DFT results

At the LDA on r2SCAN+rVV10 geometries level, the Ru/o-Hf0.5Zr0.5O2/Ru stack in short circuit ((001)-oriented Pca2_1 film, (0001)-oriented metal) (8 cation planes thick, ordered alloy, hcp Ru strained to fit the film, abrupt single-domain model, polarization counted from cubic fluorite, polarized from bottom to top, with one O vacancy in the outermost layer at the top interface, one per 79 Å², neutral cell) (remark: not checked against measurements; the electrode is strained by up to 5.9%) shows a VFE (uncorrected, relative to O2 at 0 K) of 4.20 eV.
According to r2SCAN+rVV10, a short-circuited RuO2(101)/AlN(0001)/RuO2(101) capacitor with a wurtzite film and O-terminated electrodes (8 cation planes thick, rutile RuO2 strained to fit the film, single domain, polarized from bottom to top, with one N vacancy in the outermost layer at the bottom interface, one per 50 Å², neutral cell) (remark: not checked against measurements; an electrode reconstructed; the defect may be spread over several sites) has a VFE (uncorrected, relative to N2 at 0 K) of -1.50 eV, a defect-induced change in total Bader electron population of the bottom electrode's host atoms of -0.03 and a Bader electron transfer from the defect to the top electrode atoms of 0.02.
At the PBEsol on r2SCAN+rVV10 geometries level, a shorted Hf0.5Zr0.5O2-based FeCAP (Pca21 phase, (111) orientation) with Ir(111) electrodes (6 cation planes thick, ordered alloy, fcc Ir strained to fit the film, abrupt single-domain model, polarization counted from cubic fluorite, polarized from bottom to top, with one O vacancy just under cation plane 2 from the bottom (by its place in the cubic fluorite), on a site that is threefold in the bulk, one per 45 Å², neutral cell) (remark: not checked against measurements; includes a local reversal of the film's polarization; the defect may be spread over several sites) shows a VFE (uncorrected, relative to O2 at 0 K) of 4.26 eV.
According to LDA on r2SCAN+rVV10 geometries, a shorted capacitor of polar (Pca21) Hf0.5Zr0.5O2 (111) between Pt(111) electrodes (6 cation planes thick, ordered alloy, fcc Pt strained to fit the film, abrupt single-domain model, polarization counted from cubic fluorite, polarized from bottom to top, with one O vacancy just above cation plane 1 from the bottom (by its place in the cubic fluorite), on a site that is threefold in the bulk, one per 45 Å², neutral cell) (remark: not checked against measurements; an electrode reconstructed; the vacancy moved to another sort of site, and these values are for that one; includes a slide or shear of the stack) has a VFE (uncorrected, relative to O2 at 0 K) of 2.69 eV.
At the PBEsol on r2SCAN+rVV10 geometries level, a short-circuited CoSi2(111)/Al0.67Sc0.33N(0001)/CoSi2(111) capacitor with a wurtzite film and Si-terminated electrodes (8 cation planes thick, ordered alloy with zigzag chains of the rarer cation, fluorite-type CoSi2 strained to fit the film, abrupt single-domain model, polarized from bottom to top, with one N vacancy in the outermost layer at the top interface, one per 83 Å², neutral cell) (remark: not checked against measurements; an electrode reconstructed) shows a VFE (uncorrected, relative to N2 at 0 K) of 3.31 eV.
According to PBEsol on r2SCAN+rVV10 geometries, the Mo/o-Hf0.5Zr0.5O2/Mo stack in short circuit ((001)-oriented Pca2_1 film, (110)-oriented metal) (8 cation planes thick, ordered alloy, bcc Mo strained to fit the film, abrupt single-domain model, polarization counted from cubic fluorite, polarized from bottom to top, with one O vacancy between cation planes 7 and 8 from the bottom, on a site that is threefold in the bulk, one per 79 Å², neutral cell) (remark: not checked against measurements) has a VFE (uncorrected, relative to O2 at 0 K) of 5.67 eV.